Computed values

- CeGeOS2 (P2_1/m): DFT (r2SCAN) E_f -1.86 eV per atom
- MnBiO3 (C2/c): HSE06, corrected for spin-orbit coupling E_f -1.38 eV per atom
- Zr6MnBr12 (R-3): r²SCAN+rVV10 E_f -1.43 eV per atom
- MnBi2TeO8 (C2/m): r²SCAN+U E_f -1.33 eV per atom